Compound	Case	Method	Shortest bond length between an O atom of the adsorbate and an W atom of the surface [angstrom]
MeCHO adsorbed on W(110), with half a layer of O in threefold hollows (2×1)	molecular adsorption, coverage 0.88 nm⁻²	rev-vdW-DF2	2.08